Computed values

Q: What does DFT-r2SCAN give for O interstitial defect in amorphous InGaZnO4, cooling rate = 270 K/ps (site relaxing to a peroxide at q = 0, first O: d(O–Zn) = 1.94, 1.98 Å, second O: d(O–Zn) = 1.93 Å, d(O–In) = 2.15 Å) (remark: a learned potential made the glass; not checked against measurements, and a related check on crystals missed; a single hole may be bound too weakly; one site in one model)?
A: The transition level below conduction band (0/-1) is 0.63 eV, the transition level below conduction band (-1/-2) is 0.53 eV, the transition level above valence band (0/-1) is 0.60 eV and the transition level above valence band (-1/-2) is 0.70 eV.